Y2IrNi (Amm2), (010) surface plane, 5.8 Å thick layer
functional: MGGAC
E_vac − E_F: 3.7 eV

CaNi2Cu4 (I4/mmm), (100) surface plane, 9.3 Å thick layer
functional: vdW-DF-cx
E_vac − E_F: 4.0 eV

RhMnSe4 (P2/m), sheet, 1 layer
functional: r2SCAN+rVV10
E_vac − E_F: 5.6 eV

MgRuNiAl (F-43m), (110) surface, 16.8 Å film
functional: r²SCAN
E_vac − E_F: 4.4 eV

YTi2Ir2, (100) surface slab, thickness ≈ 8 Å, indices referred to the ordered cell, Pt substituted for the outermost Ir
functional: GGA-PBEsol
E_vac − E_F: 3.9 eV

YInSe3 (R3m), 2D sheet, 2L
functional: r2SCAN+D3(BJ)
remark: doubtful
E_vac − E_F: 3.9 eV

La2CoPtGe4 (Amm2), (010) surface, 4.3 Å film
functional: r²SCAN
E_vac − E_F: 3.3 eV

La3Ga3Ge (Imm2), (010) surface, 8.8 Å film
functional: GGA-PBEsol
E_vac − E_F: 3.4 eV

Zr5TaZn4 (P4/mmm), (110) surface plane, 4.7 Å thick layer
functional: HISS
E_vac − E_F: 3.7 eV

TaCu2Al (P4mm), (110) surface plane, 9.9 Å thick layer
functional: HSE
E_vac − E_F: 4.3 eV

Pd8SbP2 (C2/m), (100) surface plane, 10.6 Å thick layer
functional: GGA-PBEsol
remark: doubtful: this method may have relaxed the cell to another structure than the given one
E_vac − E_F: 4.8 eV

LaAgInGa (F-43m), (110) surface plane, 7.5 Å thick layer
functional: r2SCAN+rVV10
remark: doubtful
E_vac − E_F: 3.7 eV

HfNbAg (P4/nmm), (100) surface, 5.1 Å film
functional: r2SCAN+SOC
E_vac − E_F: 3.7 eV

Mg2Ga2Al3 (C2/m), (110) surface plane, 11.2 Å thick layer
functional: LDA
E_vac − E_F: 3.8 eV

CaRuIrSi2 (I-4m2), (100) surface plane, 6.2 Å thick layer
functional: HSE
remark: doubtful
E_vac − E_F: 4.4 eV

BaPt4In6 (I-42m), (001) surface plane, 14.9 Å thick layer
functional: HSE12
E_vac − E_F: 3.9 eV

V2Ru, (0001) surface slab, approx. thickness: 13 Å, orientation: {111} (parent cubic basis), substitution: Cr for outermost V
functional: HISS
E_vac − E_F: 4.6 eV

Ti3Ru2Pt (P4/mmm), (110) surface plane, 4.4 Å thick layer
functional: HSE
E_vac − E_F: 4.2 eV

CoPt2Ni2Si4, (11-20) surface slab, ca. 8 Å thick
functional: LDA
E_vac − E_F: 5.0 eV

Au6Ag5Cu (Immm), (001) surface plane, 6.1 Å thick layer
functional: GGA-PBEsol
E_vac − E_F: 4.8 eV

Hf5PtZn4 (P4/mmm), (101) surface plane, 9.7 Å thick layer
functional: r2SCAN+D3(BJ)-ATM+SOC
E_vac − E_F: 4.2 eV

Ru4CuAl5, (110) surface slab, approx. thickness: 9 Å, orientation: {310} (parent cubic basis), substitution: Ir for outermost Ru
functional: HSE
E_vac − E_F: 4.5 eV

Ti5In4, (110) surface slab, roughly 7 Å in thickness, outermost In sites occupied by Al
functional: r²SCAN
remark: doubtful
E_vac − E_F: 4.3 eV

PdAu4Ag3 (I4/mmm), (100) surface plane, 4.0 Å thick layer
functional: HSE12s
remark: doubtful
E_vac − E_F: 4.8 eV